First-principles data

Pb3Cd3Se2STe3 (Cm); PBE; energy relative to the composition-weighted average of PbCdSeTe and PbCdSTe in their R3m forms: 0.761 meV atom⁻¹